When Sc2B2S5O in C2 is calculated with DFT (r2SCAN), the energy of mixing ΔE_mix (reference states: ScBO3 and ScBS3, both in space group R-3c) is 58.55 meV per atom.